First-principles data

* the reactant complex of the gas-phase protolysis Hf(NH2)3I + NH3 → Hf(NH2)4 + HI, singlet: ωB97X-D3(BJ) entropy at 298 K and 1 bar relative to the separated reactants -131.7 J/(mol K), total Hirshfeld charge on the first reactant's atoms -0.24 e
* amorphous In-Zn mixed oxide with a molar In-to-Zn ratio of 5:1, O atom (bonded to 3 In and 1 Zn; 2.68 Å from the defect) at an O vacancy with one H 2.3 Å away (charge -1; as H on metal; the missing O was bonded to 1 In and 2 Zn; the metals nearest to the vacant site are Zn at 1.5 Å, Zn at 1.6 Å, In at 1.8 Å, In at 3.0 Å and In at 3.7 Å): r²SCAN (remark: such values missed their lab check; a learned potential made the glass; it may ionize in a larger cell; metals trap two of the electrons, and in HSE06 such forms are almost never as stable as charge +1) quadrupole coupling C_Q of ¹⁷O -2.06 MHz, field-gradient asymmetry η 0.57
* regular Si-Si bond with added H and NH2 near the interface of nitrided SiO2 on Si(001), 1.2 angstroms inside the silicon from interface 1: HISS (remark: one site in one model; shallow levels aren't counted; a lower structure may be missing) stable charge across the gap of Si 0.00 e
* gas-phase abstraction Cu(P(CH3)3)Cp + O → Cu(P(CH2)(CH3)2)Cp + OH: transition-state theory with Eckart tunneling on PBE0-D3(BJ)//ωB97X-D3(BJ) (remark: not checked against measurements; in ωB97M-V at 300 °C it's limited by collisions, so only an upper bound; overstated, as the saddle lies below the reactants; the pair may be trapped as a complex) log10 of the rate constant in cm³ molecule⁻¹ s⁻¹ (100 °C, high-pressure limit) -9.2, log10 of the rate constant in cm³ molecule⁻¹ s⁻¹ (200 °C, high-pressure limit) -9.2, log10 of the rate constant in cm³ molecule⁻¹ s⁻¹ (300 °C, high-pressure limit) -9.1, log10 of the rate constant in cm³ molecule⁻¹ s⁻¹ (400 °C, high-pressure limit) -9.1